Simulation summary

Within r2SCAN+rVV10 with HSE06 band edges, P63/mmc InSe(0001) on C2/m As2Te3(100) is found to have a valence offset (film less substrate) of -0.721 eV and a conduction offset (film less substrate) of -0.265 eV. Ti(0001) (P6₃/mmc) on top of SrZn₂As₂(10-11) (P-3m1) was studied in r2SCAN+rVV10 with HSE06 band edges (remark: this method failed a lab check: a barrier's change between two metals on one substrate), where its electron barrier equals 0.244 eV and its hole barrier equals 0.844 eV. Within r2SCAN+U, NiGeTeO₆ (space group P-31c, no. 163) is found to have a density of 6.19 g/cm³ and an energy above competing phases of 18 meV/atom. Within r2SCAN+rVV10 with HSE06 band edges, Fm-3m TiC(100) on Cmc21 Rb2S3(110) (remark: this method failed a lab check: a barrier's change between two metals on one substrate) is found to have an electron barrier of 1.82 eV and a hole barrier of 0.572 eV. a TiSi₂/Ga₂AsP(110) Schottky junction was studied in r2SCAN with HSE06 band edges (remark: this method failed a lab check: a barrier's change between two contacts on one III–V crystal; this method failed a lab check: a barrier's change between two nitrides or other such compounds on Si or Ge), where its electron barrier equals 1.01 eV and its hole barrier equals 0.800 eV. the TiN(100) (Fm-3m)/CuInTe₂(001) (I-42d) interface was studied in r2SCAN+rVV10, where its shortest distance across equals 2.74 Å and its interface dipole equals -2.71 eV. the TaGe₂(10-10) (P6₂22)/Pd(100) (Fm-3m) interface, lattice match 4 was studied in r2SCAN+rVV10, where its work of separation equals 3.87 J/m², its shortest distance across equals 2.35 Å and its contact potential equals -1.12 eV. Within r2SCAN+rVV10, P63/mmc Ti2InN(0001) on R-3m Bi2Se3(0001), fit 2 (remark: this method failed a lab check: work of separation) is found to have a work of separation of 2.89 J/m². Within r2SCAN+rVV10, the HfS₂(0001) (P-3m1)/TeO₃(0001) (R-3c) interface is found to have a work of separation of 1.14 J/m², a shortest distance across of 1.51 Å and an interface dipole of -0.326 eV. the CoSi(100) (P2₁3)/AgTaF₆(001) (P4₂/mcm) interface was studied in r2SCAN+rVV10 (remark: this method failed a lab check: work of separation), where its work of separation equals 0.871 J/m². a Rh/InP(110) Schottky junction was studied in r2SCAN with HSE06 band edges (remark: this method failed a lab check: a barrier's change between two contacts on one III–V crystal; this method failed a lab check: a barrier's change between two nitrides or other such compounds on Si or Ge), where its electron barrier equals 0.358 eV and its hole barrier equals 0.979 eV. Experimentally, Rh on InP has a Schottky barrier for holes of 0.31 eV ((100) face, p-type, in air). Within r2SCAN+rVV10 with HSE06 band edges, HfSSe/PtTe₂ bilayer (remark: unreliable, as it has next to no gap; this method failed a lab check: barrier for holes) is found to have a hole barrier from the lower sheet into the upper of 1.40 eV.